{"formula": "In2Ag2Se3S", "sg": "C2", "case": "Cr replacing In", "xc": "DD-RSH-CAM", "acceptor level (0/−) above Ev [eV]": 0.93, "acceptor level (0/−) below Ec [eV]": 0.62}